Simulation summary

Calculations on triclinic HCoO$_2$ (space group P$\bar{1}$) (constrained to the HFeO$_2$ lattice) with GGA-PBEsol yield an average distance from each atom to its closest neighbor of 1.586 Å and an average distance from the Co site to its 6 nearest neighbors of 1.968 Å.

Calculations on hexagonal Ru$_6$BSi$_2$ (space group P$\bar{6}$2m) (constrained to the Ni$_6$BSi$_2$ lattice) with GGA-PBE yield an average distance from each atom to its closest neighbor of 2.223 Å and an average distance from the Ru site to its first coordination shell of 2.485 Å.

With GGA-PBEsol, we obtain for hexagonal Y$_2$InGaO$_6$ (space group P$\bar{6}$m2) (+3% (0001) biaxial strain, out-of-plane dimension fixed) an average distance from each atom to its closest neighbor of 2.093 Å, a shortest Y–neighbor distance in the first coordination shell of 2.324 Å and a maximum first-shell bond length around yttrium of 2.348 Å.

With rev-vdW-DF2, we obtain for trigonal ReMoSe$_4$ (space group P$\bar{3}$m1) (constrained to the SnMoSe$_4$ lattice) an average distance from each atom to its closest neighbor of 2.569 Å and an average distance from the Re site to its 6 nearest neighbors of 2.546 Å.

With GGA-PBEsol, we obtain for rhombohedral Ag$_2$Cu$_2$Al (space group R3m) (+1.6% (0001) biaxial strain, out-of-plane dimension fixed) an average distance from each atom to its closest neighbor of 2.621 Å, a shortest Cu–neighbor distance in the first coordination shell of 2.521 Å and a maximum first-shell bond length around copper of 2.824 Å.

Calculations on Y2O3 (space group P42/mcm) (on the lattice of Bi2O3) with r2SCAN meta-GGA yield an average distance from each atom to its closest neighbor of 2.270 Å and an average distance from the Y site to its 6 nearest neighbors of 2.332 Å.

With GGA-PBEsol, we obtain for RbH (space group Fm-3m) (on the lattice of CsH) an average distance from each atom to its closest neighbor of 3.130 Å and an average distance from the Rb site to its 6 nearest neighbors of 3.130 Å.

Calculations on orthorhombic Sn$_2$BiTaO$_6$ (space group Pmm2) (constrained to the Pb$_2$BiTaO$_6$ lattice) with r2SCAN+rVV10 yield an average distance from each atom to its closest neighbor of 2.059 Å and an average distance from the Sn site to its 6 nearest neighbors of 2.536 Å.

Calculations on double perovskite Sr$_2$CuWO$_6$ (+3% uniaxial deformation along [100], cell otherwise fixed) with GGA-PBE yield an average distance from each atom to its closest neighbor of 2.100 Å, a shortest Cu–neighbor distance in the first coordination shell of 2.026 Å and a maximum first-shell bond length around copper of 2.042 Å.

Calculations on tetragonal Tl$_2$In$_2$IClBr$_2$ (space group P4mm) (-3.6% uniaxial deformation along [110], cell otherwise fixed) with GGA-PBE yield an average distance from each atom to its closest neighbor of 3.261 Å, a shortest Br–neighbor distance in the first coordination shell of 3.227 Å and a maximum first-shell bond length around bromine of 4.343 Å.

Calculations on tetragonal Sr$_2$TiNbO$_6$ (space group I4/m) (+3% (001) biaxial strain, out-of-plane dimension fixed) with GGA-PBEsol yield an average distance from each atom to its closest neighbor of 2.164 Å, a shortest Ti–neighbor distance in the first coordination shell of 1.973 Å and a maximum first-shell bond length around titanium of 2.030 Å.

With GGA-PBE, we obtain for orthorhombic Ta$_2$O$_5$ (space group Cmmm) (+4.5% (001) biaxial strain, out-of-plane dimension fixed) an average distance from each atom to its closest neighbor of 1.995 Å, a shortest O–neighbor distance in the first coordination shell of 1.946 Å and a maximum first-shell bond length around oxygen of 2.347 Å.

Calculations on a 2D form of Ge4SSeTe2 (in-plane strain: +2%, biaxial) with rev-vdW-DF2 yield an average distance from each atom to its closest neighbor of 2.596 Å, a geometric thickness (center to center of the outermost atoms) of 8.705 Å, a shortest Ge–neighbor distance in the first coordination shell of 2.412 Å and a maximum first-shell bond length around germanium of 2.781 Å.

Calculations on trigonal MgZnO$_2$ (space group P3m1) (+3% uniaxial deformation along [11$\bar{2}$0], cell otherwise fixed) with GGA-PBEsol yield an average distance from each atom to its closest neighbor of 1.992 Å, a shortest Zn–neighbor distance in the first coordination shell of 1.996 Å and a maximum first-shell bond length around zinc of 2.005 Å.

Calculations on tetragonal Pt$_8$Al$_2$Te (space group P4/mmm) (constrained to the Pt$_8$In$_2$Te lattice) with GGA-PBEsol yield an average distance from each atom to its closest neighbor of 2.756 Å and an average distance from the Al site to its 12 nearest neighbors of 2.787 Å.

Calculations on cubic ZrO$_2$ (space group Fm$\bar{3}$m) (constrained to the CeO$_2$ lattice) with GGA-PBE yield an average distance from each atom to its closest neighbor of 2.366 Å and an average distance from the Zr site to its 8 nearest neighbors of 2.366 Å.